First-principles data

Compound; Space group; Case; Method; Result
Fe₂IrPd; P4/mmm; -; r²SCAN; "unscreened plasma frequency 4.06 eV; root-mean-square Fermi velocity 3.58 ×10⁵ m/s; ρ·λ 11.8 ×10⁻¹⁶ Ω m²; ħω_p,min 3.22 eV; ω_p,max 5.36 eV; resistivity–mean free path product along the best axis 6.37 ×10⁻¹⁶ Ω m²"
PbSnF₆; R3̄; -; r²SCAN; "electron eff. mass (ab plane) 0.75 mₑ; electron effective mass m_e* along the c direction 0.64 mₑ"
PrCr₂Al₂₀; Fd3̄m; -; r²SCAN; "wavelength of the dip in reflectivity 420 nm; dip reflectivity R_dip 63 %"
RbAgCeCl6; P-31c; -; r²SCAN+rVV10; formation energy -1.94 eV/atom
TiPt₈Zn₂; C2/m; -; r²SCAN; "unscreened plasma frequency 3.02 eV; root-mean-square Fermi velocity 2.35 ×10⁵ m/s; ρ·λ 14.8 ×10⁻¹⁶ Ω m²; ħω_p,min 2.92 eV; ω_p,max 3.14 eV; resistivity–mean free path product along the best axis 13.8 ×10⁻¹⁶ Ω m²"
Cu₄Au₃Ga₂; C2/m; -; r²SCAN; "principal component of the electric field gradient at the gallium site -3.73 ×10²¹ V/m²; EFG asymmetry (Ga) 0.06; absolute value of eQV_zz/h at the gallium nucleus 15.4 MHz; highest Ga NQR frequency 7.71 MHz"
NiRuRh; Imm2; -; r²SCAN; "n(Ni 3d) per atom summed over filled states 8.8; occupied Ni 3d band center relative to the Fermi level -1.99 eV; n(Ru 4d) per atom summed over filled states 7.2; occupied Ru 4d band center relative to the Fermi level -3.28 eV; n(Rh 4d) per atom summed over filled states 8.2; occupied Rh 4d band center relative to the Fermi level -3.48 eV"
Mo4Fe3; P6/mmm; -; r²SCAN; "modulus of rigidity (G) 83.0 GPa; elastic modulus (E) 221 GPa; Poisson's ratio 0.33; crystal density 9.50 g/cm3; bulk modulus B 217 GPa; elastic anisotropy index Aᵁ 0.63"
Sc4Cu3Zn; Pmmm; -; r²SCAN; "unscreened plasma frequency 4.77 eV; root-mean-square Fermi velocity 4.81 ×10⁵ m/s; ρ·λ 10.8 ×10⁻¹⁶ Ω m²; ħω_p,min 4.63 eV; ω_p,max 4.96 eV; resistivity–mean free path product along the best axis 9.82 ×10⁻¹⁶ Ω m²"
BaCuSbTe3; P21/m; -; r²SCAN+rVV10; "energy above the convex hull 40 meV/atom; E_coh 3.52 eV/atom; crystal density 6.05 g/cm3; ΔE_f with SOC -0.731 eV/atom"
Ca₄LaO(BO₃)₃; Cm; -; r²SCAN; "C44 33.3 GPa; C55 40.4 GPa; C66 49.0 GPa; C15 -2.0 GPa; C25 1.3 GPa; C35 5.6 GPa"
C₅HBrClN₃S; P2₁/c; -; r²SCAN+rVV10; "avg. Bader vol. (C) 8.2 Å³; avg. Bader vol. (H) 5.5 Å³; avg. Bader vol. (N) 15.3 Å³; avg. Bader vol. (S) 20.5 Å³; avg. Bader vol. (Br) 35.9 Å³; avg. Bader vol. (Cl) 29.9 Å³"
Pd₆BiSb₂; P6̄2m; -; r²SCAN; "n(Pd 4d) per atom summed over filled states 9.4; occupied Pd 4d band center relative to the Fermi level -3.17 eV; n(Bi 6s) per atom summed over filled states 1.7; occupied Bi 6s band center relative to the Fermi level -11.70 eV; n(Bi 6p) per atom summed over filled states 3.2; occupied Bi 6p band center relative to the Fermi level -4.31 eV"
Li₄Cr₃VO₈; P2/m; -; r²SCAN+U; net magnetic moment μ 0.00 μB per atom
Cs₂LiAlSb₂; Ibam; -; r²SCAN+rVV10; calculated smallest same-k valence-to-conduction gap with SOC 1.23 eV
ZrCu4Zn5; P4/mmm; -; r²SCAN; "spectral width of the indefinite-permittivity range 0.00 eV; ⟨ε_2^inter⟩ (800–2500 nm) 44"
Ca₂Ag₃Sn₄; Fmmm; -; r²SCAN; "n(Ag 4d) per atom summed over filled states 9.8; occupied Ag 4d band center relative to the Fermi level -5.32 eV; n(Sn 5s) per atom summed over filled states 1.7; occupied Sn 5s band center relative to the Fermi level -7.14 eV; n(Sn 5p) per atom summed over filled states 3.0; occupied Sn 5p band center relative to the Fermi level -2.87 eV"
La₆ZnSb₁₅; Imm2; 121Sb Mössbauer spectroscopy; r²SCAN+rVV10; site-averaged isomer shift δ_IS (rel. to InSb) -0.96 mm/s
Sr₂MgCu₄Ga₃; P4̄m2; -; r²SCAN; "ratio of absorption cross-section to particle volume for a small sphere suspended in water at wavelengths of 400 to 700 nm 31 μm²/μm³; ratio of absorption cross-section to particle volume for a small sphere suspended in water at wavelengths of 700 to 1350 nm 4.3 μm²/μm³"
GdPdIn; P-62m; -; r²SCAN; "modulus of rigidity (G) 32.9 GPa; elastic modulus (E) 88.3 GPa; Poisson's ratio 0.34; crystal density 9.44 g/cm3; bulk modulus B 92.3 GPa; elastic anisotropy index Aᵁ 0.99"
LaRu₂Al₃; Cmcm; -; r²SCAN; (ρλ)_max (worst transport axis) 19.0 ×10⁻¹⁶ Ω m²
Cs2PdBrCl3; Amm2; -; r²SCAN+rVV10 shifted to the HSE06 gap; "n_a(589 nm) 1.62; refractive index along the b axis at 589 nm 1.79; real part of the refractive index for E ∥ c at 589 nm 1.84"
SrCaSi₃; Cmcm; -; r²SCAN; "CIELAB lightness L* 58; CIE a* 12; b* coordinate in CIELAB colour space -14; CIE 1976 a,b chroma 19"
CaLaNi₄In₂; Pmm2; -; r²SCAN; "C11 136 GPa; C12 60.6 GPa; C13 59.0 GPa; C22 138 GPa; C23 30.4 GPa; C33 124 GPa"